Formula, System, Theory, Remark, Si 2p CLS vs. the same atom with the defect absent [eV]
N-incorporated SiO₂ on the polar surfaces of 4H-SiC, Si atom (bonded to 1 H at 1.48 Å and 3 C at 1.87 to 1.90 Å; bonded to the added H; 0.7 Å into the 4H-SiC from the interface at the Si face (0001) of 4H-SiC) at an O vacancy with added 2 H (charge 0; 1.3 Å into the amorphous SiO2 from the interface at the Si face (0001) of 4H-SiC) in a stack, r²SCAN ΔSCF on HSE06 geometries, atoms' shifts narrowly missed their lab check; one small model of the interface; the frozen core made Si's shifts 12% too large in test molecules, -0.60